PBE+D3(BJ) predicts that ordered MoSe₀.₇₅S₁.₂₅ (Cm) has a lattice constant a of 25.30 Å, a lattice constant b of 3.196 Å, a lattice constant c of 5.526 Å and a β of the conventional cell of 102.0 °.
PBE+D3(BJ) predicts that an As-on-S substitution (site 3 of 3) in SSeSn (P3m1) (1 in 12) has a lattice constant a of 3.771 Å, a lattice constant c of 17.49 Å, a mean distance from the doped site to its 3 nearest neighbours of 2.701 Å and a change in volume per atom of -0.711 %.